La4MnOS6 (P63mc), at 300 K by r²SCAN -> lattice thermal conductivity (kL) 0.59 W/m·K, phonon thermal conductivity of the isotopically pure crystal 0.59 W/m·K, lattice thermal conductivity of a polycrystal with 100 nm grains 0.56 W/m·K, phononic thermal diffusivity 0.34 mm²/s, constant-volume heat capacity 1.71 MJ/(m³ K), mode-heat-capacity-weighted average anharmonic linewidth as a percentage of frequency 6.6